DFT results

Compound	Method	Remark	Result
single Ni adatom on the Cu(110) surface	DFT (PBEsol)	the same calculation in r2SCAN+rVV10 missed its lab check on barriers	lowest hopping diffusion barrier 0.375 eV; E_a for hopping along the second-fastest diffusion direction 1.785 eV; exchange diffusion barrier with a surface atom 0.361 eV
single O atom adsorbed on clean RuO2(110)	r2SCAN+rVV10	this method missed its lab check on barriers; the slab's magnetism may be an artefact	lowest hopping diffusion barrier 1.447 eV
single C adatom on the Os(0001) surface	DFT (PBEsol)	the same calculation in r2SCAN+rVV10 missed its lab check on barriers	lowest hopping diffusion barrier 0.915 eV
a single O adatom on Pd(100)	r2SCAN+rVV10	this method missed its lab check on barriers; the slab's magnetism may be an artefact	lowest hopping diffusion barrier 0.299 eV
a single Au adatom on monolayer WS2 under 3% of biaxial tension	r2SCAN+rVV10	this method missed its lab check on barriers	lowest hopping diffusion barrier 0.099 eV
single Co adatom on a 1-ML pseudomorphic Ir overlayer on Rh(111)	DFT (PBEsol)	not checked against measurements; the added element's arrangement is assumed	lowest hopping diffusion barrier 0.259 eV
single Ni atom adsorbed on clean TiC(100)	rev-vdW-DF2	the same calculation in r2SCAN+rVV10 missed its lab check on barriers	lowest hopping diffusion barrier 0.104 eV
single C adatom on the V(110) surface	r2SCAN+rVV10	this method missed its lab check on barriers; it may sink or react before it hops; the slab's magnetism may be an artefact	lowest hopping diffusion barrier 1.184 eV
single Zr adatom on the Al(100) surface	r2SCAN+rVV10	this method missed its lab check on barriers	lowest hopping diffusion barrier 0.745 eV; exchange diffusion barrier with a surface atom 0.315 eV
a single Ge adatom on Ag(111)	r2SCAN+rVV10	this method missed its lab check on barriers	lowest hopping diffusion barrier 0.078 eV; exchange diffusion barrier with a surface atom 0.756 eV
a single Zr adatom on Ru(10-10)	r2SCAN+rVV10	this method missed its lab check on barriers; the slab's magnetism may be an artefact	lowest hopping diffusion barrier 0.080 eV; E_a for hopping along the second-fastest diffusion direction 1.276 eV
single F adatom on the Ir(110) surface	r2SCAN+rVV10	this method missed its lab check on barriers; the program warned about an electronic state; the slab's magnetism may be an artefact	lowest hopping diffusion barrier 0.202 eV; E_a for hopping along the second-fastest diffusion direction 0.230 eV